## (0001) W4Mo5Se6S36 surface [#143], against: water
r2SCAN+rVV10 results
remark: about 0.4 eV more on a face of like energy
semilocal IP: 5.53 eV
electron affinity (semilocal DFT): 3.75 eV

## (001) In5O5(OH)Cl4 surface [#11]
r2SCAN+rVV10 results
semilocal IP: 8.22 eV
electron affinity (semilocal DFT): 7.09 eV